Computed values

[DFT (PBE)] Pd₂InSb (space group Pmma): calculated band gap = 0.00 eV
[DFT-LDA] MnNi2Al (space group Fm-3m): calculated band gap = 0.00 eV
[DFT-LDA] Al2AsP (space group P-4m2): calculated band gap = 1.28 eV
[DFT-LDA] yttrium nitride (YN), slab model of the (001) surface, ≈15 Å thick, Y → Sc substitution at the outermost Y sites (remark: doubtful: the gap is so narrow that the bands may be crossed or inverted): calculated band gap = 0.02 eV